When the Ti(Mg)–V(Mg) complex in MgO (space group Fm-3m, No. 225) (charge -2, spin 1, about C2v symmetry, nucleus: O with 5 Mg at 2.07 to 2.13 Å and 1 Ti at 2.21 Å, 2.21 Å from the atom with the most spin, mean of 2 alike) is calculated with HSE06, the isotropic ¹⁷O hyperfine coupling a is 1.16 MHz, the axial ¹⁷O hyperfine coupling b (A∥ = a + 2b) is -1.51 MHz, the quadrupole coupling eQVzz/h of ¹⁷O is -0.33 MHz, the field-gradient asymmetry η is 0.80, the net spin on the atom (in its Voronoi cell) is 0.028 electrons and the net p spin on the atom (in its PAW sphere) is 0.003 electrons.
When C_O with added H near the a-Al2O3/a-InGaZn4O7 interface (z = 1.9 Å into amorphous InGaZn4O7, with z = 0 at interface 1) is calculated with r²SCAN (remark: one site in one model; shallow levels aren't counted; the passivant doesn't stay bonded at the defect; includes a wider rearrangement of the stack), the stable charge across the gap of amorphous InGaZn4O7 is 7 e.
We ran r²SCAN on Ag(In) in cubic In2O3 (at the In site with 6 O neighbors (average distance 2.19 Å), spin moment 0 μB in the 0 charge state and 1 μB in the -1 charge state) (remark: the host also self-traps holes; such energies were too low in their lab check) and found that its vertical emission energy if radiative (hole capture at charge -1) is 0.69 eV.
When the second intermediate in the aqueous cleavage of the Si-Si bond of SiH(NH2)2-SiH3 (a cluster model of silicon-rich nitride) by F⁻ (3 further explicit waters, etchant at 1 mol/L, associative path; at this point: with the bond broken and a new group on the center) is calculated with ωB97M-V/SMD//B3LYP-D4, the intrinsic atomic orbital charge on the central Si is 1.64 e, the intrinsic atomic orbital charge on the leaving Si is -0.32 e and the Si-F Wiberg bond order (new bond) is 0.60.
We ran PBE0-D3(BJ) on r2SCAN+rVV10 geometries on one NO molecule in amorphous-phase TiSi2O6 (at one cell's bottleneck, in a ring of 2 Ti, 4 Si and 6 O atoms, centred 1.88 Å from the nearest atom of the undisturbed glass, closest contact N to O 2.46 Å) (remark: not checked against measurements; a learned potential made the glass; the search can miss sites where the gas takes an electron or reacts) and found that its barrier to permeation (highest point of the easiest path through the glass, relative to the free gas) is 0.88 eV.
When a Pb adatom on Ti(0001) is calculated with transition-state theory on r2SCAN+rVV10 with PBEsol's prefactor (remark: this method missed its lab check on barriers; only a scale, as the barrier is under 3 kT), the rate per path of hopping in the easiest direction (25 °C) is 1.6e+10 s⁻¹, the rate per path of hopping in the easiest direction (100 °C) is 2.8e+10 s⁻¹, the rate per path of hopping in the easiest direction (250 °C) is 5.3e+10 s⁻¹ and the rate per path of hopping in the easiest direction (400 °C) is 7.6e+10 s⁻¹.
When the Ga(Hf)–Ta(Hf) complex in HfZrO4 (space group Pc, No. 7) (polar orthorhombic phase, Hf and Zr in alternate (001) planes, charge -1, spin 1/2, about C1 symmetry, nucleus: O with 1 Ta at 2.04 Å, 1 Zr at 2.13 Å and 1 Hf at 2.15 Å, 2.04 Å from the atom with the most spin) is calculated with HSE06, the principal ¹⁷O hyperfine value (smallest in size) is -3.34 MHz, the principal ¹⁷O hyperfine value (middle in size) is 7.25 MHz, the principal ¹⁷O hyperfine value (largest in size) is 8.46 MHz and the core-polarization part of the isotropic ¹⁷O hyperfine coupling is 0.96 MHz.
When a Zn atom (bonded to 4 O at 1.96 to 2.03 Å) in indium zinc oxide (amorphous, 1 In per 5 Zn) (undefected host, quenched structure no. 3) is calculated with HSE06 on r2SCAN geometries (remark: such values missed their lab check; a learned potential made the glass), the quadrupole coupling C_Q of ⁶⁷Zn is 10.8 MHz.
When the band of the C-H stretch of CH3 bonded to Ru and Si (the lower in wavenumber of 2 such; 2 modes per cell) at the reacting site after the step SiHMe3 → SiMe3* + H* on clean Ru(0001) (1.0 nm² surface cell) is calculated with PBEsol (remark: not checked against measurements; the product may have lower forms), the infrared intensity (per cell, field normal to the surface) is 0.1 km/mol.
We ran r²SCAN on ZnTe (space group F-43m) doped with Al to 1.1×10²¹ cm⁻³ (6.25% substitution of Zn) (periodic dopant array, charge state q = 0, cell fixed to the undoped r2SCAN+rVV10 lattice, no SOC) (remark: not checked against measurements; the sampled k-points may miss some valleys) and found that its Fermi level above the conduction band edge (undoped host with as many electrons in jellium) is 0.689 eV.
We ran r2SCAN+rVV10 on the reaction O-H* + O-SiCl3* → (O)2SiCl2* + HCl (later ligand exchange; following O-H* + SiCl4 → O-SiCl3* + HCl; the grafted Si is bonded to two O and one OH of the surface) on hydroxylated monoclinic HfO2(001), with 7.6 bridging OH per nm² (1.06 nm² cell) (remark: this method missed its lab check on barriers; the forward barrier counts from a state in which a bond has already changed) and found that its activation barrier (from an intermediate) is 0.91 eV, its reverse barrier (from an intermediate) is 0.93 eV and its overall barrier (largest rise from any state to a later one, desorption included) is 1.11 eV.
When the first transition state in the aqueous cleavage of the Si-O bond of Si(OH)3-OC2H5 (a cluster model of deposited SiO2) by water (helped by H3PO4) (3 further explicit waters, etchant at 1 mol/L, associative path; at this point: Si-O forms and H transfer) is calculated with ωB97M-V/SMD//B3LYP-D4, the Si-O Wiberg bond order (bond to the leaving group) is 0.52, the intrinsic atomic orbital charge on the central Si is 1.88 e, the intrinsic atomic orbital charge on the leaving O is -0.66 e and the Si-O Wiberg bond order (forming bond) is 0.32.
We ran DD-PBE0 on HSE06 geometries on the Al(Sn)–In(Sn) complex in rutile SnO2 (space group P42/mnm, No. 136) (charge -1, spin 1/2, about Cs symmetry, nucleus: Sn with 6 O at 2.01 to 2.18 Å, 2.18 Å from the atom with the most spin) and found that its net spin on the atom (in its Voronoi cell) is -0.006 electrons.
We ran r2SCAN+rVV10 on rescaled r2SCAN geometries on F bound to the Ni vacancy in NiSi2 (space group Fm-3m, No. 225) (remark: not checked against measurements) and found that its log10 of the vacancies per host atom needed to trap half of the F (100 °C) is -11.9, its log10 of the vacancies per host atom needed to trap half of the F (400 °C) is -7.3 and its log10 of the vacancies per host atom needed to trap half of the F (800 °C) is -5.1.
When an In atom (neighbours O at 2.07, 2.16, 2.21 and 2.52 Å; H at 1.76 Å; nearest metal Ga at 3.08 Å; 1.76 Å from the defect) at an O vacancy holding one H (charge +1; as H on metal; the missing O was bonded to 2 In and 1 Zn; nearest metals In at 2.1 Å, Zn at 2.5 Å, Zn at 2.6 Å, In at 2.7 Å and Zn at 3.2 Å) in In-Ga-Zn oxide (amorphous, 2:1:2 metal atomic ratio) is calculated with r²SCAN (remark: such values missed their lab check, which had only other elements; a learned potential made the glass), the quadrupole coupling C_Q of ¹¹⁵In is -388 MHz and the field-gradient asymmetry η is 0.15.
We ran HSE06 on N on O's site near the interface of amorphous HfO2 on amorphous In3GaZn2O8 (0.5 Å into the amorphous HfO2 from interface 1, at a site bonded to 2 Hf + 1 In + 1 Zn) (remark: one site in one model; a metastable level; includes a wider rearrangement of the stack; not converged with the cell's size; this method missed its lab check) and found that its transition level below conduction band of amorphous In3GaZn2O8 (+3/+2) is 1.43 eV, its transition level above valence band of amorphous HfO2 (+3/+2) is 1.26 eV, its transition level below conduction band of amorphous HfO2 (+3/+2) is 4.30 eV, its transition level above valence band of amorphous In3GaZn2O8 (+2/+1) is 1.33 eV, its transition level below conduction band of amorphous In3GaZn2O8 (+2/+1) is 0.93 eV and its transition level above valence band of amorphous HfO2 (+2/+1) is 1.75 eV.